DFT results

Within r2SCAN+D3(BJ), TiSn4 (space group Cmmm) is found to have a theoretical band gap of 0.0 eV.
tetragonal Zr5Se4 (space group I4/m, No. 87) was studied in DFT-HSE06, where its theoretical band gap equals 0.0 eV.
Within HSE12, Cu4In3Bi (space group C2/c) is found to have a theoretical band gap of 0.0 eV.
Within DFT-HSE06, monoclinic ordered Mg0.4Zn0.4Cd0.2Se0.8Te0.2 (space group Cm, No. 8) (R3m site ordering, fraction of unlike pairs = 20%) is found to have a theoretical band gap of 1.5 eV.